Simulation summary

single chromium adatom at an A-type step, with its square microfacet, on Pd(111) | transition-state theory on PBEsol (remark: the same calculation in r2SCAN+rVV10 missed its lab check on barriers; the prefactor is assumed, and may be tenfold off; only a scale, as the barrier is under 3 kT) | exchange rate per path for step descent at 400 °C: 1.5e+11 s⁻¹